Calculated properties

According to DFT (PBEsol), O8PbSi2Sn in #47 has a CBM effective mass of 0.22 m_e.
At the LDA+SOC level, HfS4Sn in #164 shows a CBM effective mass of 0.42 m_e.
According to DFT (r2SCAN), PbSSn4Te4 in #160 has a CBM effective mass of 0.16 m_e.
According to DFT (PBE), cubic double perovskite Ba2BiO6Ta (+3% [111] uniaxial strain, lateral dimensions fixed) has a CBM effective mass of 0.55 m_e.
According to DFT (PBE), BaCaO6Ti2 in #123 (-1.6% axial strain in the [110] direction) has a CBM effective mass of 0.60 m_e.
According to DFT (PBEsol), Cd4S3Se2Zn in #160 (under biaxial strain of +0.8% in the (0001) plane) has a CBM effective mass of 0.08 m_e.
At the GLLB-SC level, AsB in #187 shows a CBM effective mass of 0.36 m_e.
At the PBE+D3 level, MgO2Zn in #156 (under biaxial strain of +2% in the (10-10) plane) shows a CBM effective mass of 0.24 m_e.
At the DFT (PBE) level, NbO10PTa2 in #6 (remark: doubtful) shows a CBM effective mass of 1.30 m_e.
According to DFT-LDA, Cs2FeGaS4 in #5 (under biaxial strain of -1.5% in the (001) plane) (remark: doubtful) has a CBM effective mass of 3.15 m_e.
At the LAK level, Ge2O5Zn in #2 shows a CBM effective mass of 0.28 m_e.
At the GLLB-SC level, a 2D slab of Mo2S3Te (strained +1.5% along both in-plane axes) shows a CBM effective mass of 0.42 m_e.
According to DFT (PBE), GaIn2O6Sc in #146 (under biaxial strain of +0.75% in the (0001) plane) has a CBM effective mass of 0.27 m_e.
According to TASK, MgSSeSn in #25 (keeping the PbMgSSe lattice) has a CBM effective mass of 0.49 m_e.
At the PBEsol+U level, O6Pb2SnTi in #99 shows a CBM effective mass of 0.40 m_e.
At the DFT (PBE) level, PbMgS2 in P3m1 shows a CBM effective mass of 0.50 m_e.
At the DFT (PBE) level, Cl4Zr in #13 (remark: doubtful) shows a CBM effective mass of 3.17 m_e.
At the DFT (PBE) level, F8Mg3Pb in #221 shows a CBM effective mass of 0.78 m_e.
According to DFT (r2SCAN), KLaO6Ti2 in #25 (remark: doubtful) has a CBM effective mass of 0.75 m_e.
According to DFT (PBE), AlAs2GaIn2P2 in #6 (under biaxial strain of +1.2% in the (010) plane) (remark: doubtful: the gap is so narrow that the bands may be inverted) has a CBM effective mass of 0.04 m_e.
At the DFT (PBE) level, Mg2CdZnTe4 in Cm shows a CBM effective mass of 0.13 m_e.
According to DFT (r2SCAN), In2N4ScY in #8 (applied [001]–[010] shear of +1.5%) has a CBM effective mass of 0.18 m_e.
At the DFT (r2SCAN) level, GeO8Si2Zr in #119 shows a CBM effective mass of 0.42 m_e.
At the vdW-DF-cx level, Cd3Se2Te2Zn in #38 (-3.6% [001] uniaxial strain, lateral dimensions fixed) shows a CBM effective mass of 0.07 m_e.
According to DFT-LDA, NSc in #194 (applied [0001]–[1-100] shear of +1.12%) (remark: doubtful: the gap is so narrow that the bands may be inverted) has a CBM effective mass of 0.31 m_e.
According to DFT (PBEsol), Sr2TiSnO6 in P4/mmm has a CBM effective mass of 0.39 m_e.
According to mBJ, BaCClNTe in #11 (under biaxial strain of -1.2% in the (100) plane) has a CBM effective mass of 1.86 m_e.
According to DFT (PBE), YScAl2N4 in Pmm2 (-3% biaxial strain in the (001) plane) (remark: doubtful) has a CBM effective mass of 0.33 m_e.
According to DFT (PBE), Ga2P2Sr in #194 (remark: doubtful: the gap is so narrow that the bands may be inverted) has a CBM effective mass of 0.28 m_e.
At the DFT (r2SCAN) level, Al2PSb in #156 (-1.5% axial strain in the [11-20] direction) shows a CBM effective mass of 0.19 m_e.
At the r2SCAN+rVV10 level, MoTe4W in #51 (remark: doubtful) shows a CBM effective mass of 0.48 m_e.
According to mBJ, TlI-type SSn (+2.4% axial strain in the [001] direction) has a CBM effective mass of 0.24 m_e. Experimentally, unstrained SSn (orthorhombic, Pnma) has an electron mass of 0.45 m_e (density-of-states).